First-principles data

Q: What does HSE06 give for the neutral indium vacancy (V_In) (5-fold site) in Ba4SrIn6 (space group P-6m2) (33-atom cell, μi = μi(pure element)) (remark: doubtful: it includes the strain energy of another functional's geometry)?
A: The energy of formation is 0.99 eV.

Task: estimate the r2SCAN+rVV10 result for neutral nickel on the aluminum site (Ni_Al) in Hf4NiAl (space group P4/mcc) (24-atom cell, μi = μi(pure element)).
Answer: energy of formation 0.43 eV

Q: What does PBEsol give for the neutral tin vacancy (V_Sn) in Ag2AuSn (space group P4/mmm) (32-atom cell, μi = μi(pure element))?
A: The energy of formation is 0.99 eV.

Task: estimate the PBEsol result for a neutral H interstitial in Ba2YAg3Bi4 (space group P-4m2) (30-atom cell, from the pure elements).
Answer: energy of formation -0.49 eV

Task: estimate the PET-MAD-S 1.6 (machine-learned potential) result for a neutral Zr vacancy in ZrNb2C3 (space group Immm) (30-atom cell, from the pure elements).
Answer: energy of formation 6.15 eV

Task: estimate the PBEsol result for the neutral vanadium vacancy (Vac_V) (site 1 of 7) in V13Pd3 (space group Amm2) (32-atom supercell, V-rich conditions).
Answer: energy of formation 2.72 eV

Q: What does HSE06 give for neutral phosphorus on the gallium site (P_Ga) (next to 1 N) in Ga2Al2NP3 (space group P3m1) (32-atom cell, μi = μi(pure element)) (remark: doubtful: it includes the strain energy of another functional's geometry)?
A: The energy of formation is 2.59 eV.

Q: What does LDA give for the neutral tellurium vacancy (V_Te) (site 1 of 4) in Cd3ZnTe4 (space group Pmc21) (32-atom cell, μi = μi(pure element)) (remark: doubtful: it includes the strain energy of another functional's geometry)?
A: The energy of formation is 2.97 eV.

Task: estimate the rVV10 result for a neutral Se vacancy (site 1 of 5) in WMo3S3Se5 (space group P1) (24-atom cell, from the pure elements).
Answer: energy of formation 2.75 eV

Task: estimate the PBEsol result for the neutral tungsten vacancy (V_W) (next to 8 W) in W7Mo (space group Im-3m) (32-atom supercell, W-rich conditions) (remark: doubtful).
Answer: energy of formation 3.55 eV

Q: What does MACE-MPA-0 (machine-learned potential) give for neutral iron on the platinum site (Fe_Pt) (next to 11 Fe and 1 Mn) in MnFe8Pt2Pd (space group Pm) (24-atom cell, μi = μi(pure element)) (remark: not the ground state)?
A: The energy of formation is 0.99 eV.

Task: estimate the r2SCAN+D3(BJ) result for neutral sulfur on the hafnium site (S_Hf) (site 2 of 4) in Hf4ZrS9Se (space group P3m1) (45-atom cell, μi = μi(pure element)).
Answer: energy of formation 6.14 eV